- Mn1 Sn1 Sr1 (No. 129): rev-vdW-DF2 (remark: doubtful: it includes the strain energy of another functional's geometry) enthalpy of formation -0.27 eV atom⁻¹
- Ge1 In4 S1 Te6 (No. 164), cell parameters taken from GeAs$_4$STe$_6$: TASK density of states N(E) averaged over approximately E$_F$ ± 0.4 eV 0.232 states/eV per atom
- Ga2 In2 N5 Sb1 (No. 160): TASK density of states N(E) averaged over approximately E$_F$ ± 0.2 eV 0.301 states/eV per atom
- Ca4 Mg1 S5 (No. 71): HSE06 enthalpy of formation -2.15 eV atom⁻¹
- ordered Sn$_{0.3}$Ge$_{0.1}$Si$_{0.6}$ (No. 160): r²SCAN (remark: doubtful: the gap is so narrow that the bands may be crossed or inverted) calculated direct band gap 0.098 eV
- Sn5S2Te3 (Cm), +2% biaxial strain in the (001) plane, other dimensions held: SevenNet-0 (machine-learned potential) (remark: doubtful: it relaxed to a cell whose proportions differ from the given one's by over 8%) strain energy per atom 1.149 meV/atom, mean in-plane stress σ$_∥$ (positive = tensile) 1.428 GPa
- CsK2Rb2F5 (C2/m), -1% uniaxial strain along [001]: r²SCAN lowest q = 0 optical phonon frequency ν$_{opt}$ (minus sign if imaginary) 48.98 cm^-1, direction-averaged optical dielectric constant 2.069, n$_∞$ (orientational average) 1.438
- C6 Hf2 Ta3 W1 (No. 164): SevenNet-l3i5 (machine-learned potential) mean atomic volume 11.6 Å^3/atom